evGW0 from r2SCAN predicts that calcium ferrite-type SrIn2O4 has a least direct gap by evGW0 of 4.17 eV. In the lab, SrIn2O4 (Pnma) shows a band gap of 3.6 eV (tunnel structure).
DFT-PBEsol gives Sc4PSe3 in Cmmm, #65 (wavelength: 633, thickness: 10) a mean absorption of a small sphere in water from 400 to 700 nm of 16.9 μm² per μm³, a mean absorption of a small sphere in water from 700 to 1350 nm of 15.9 μm² per μm³ and a mean ε2 of the transitions between bands from 800 to 2500 nm of 15.0.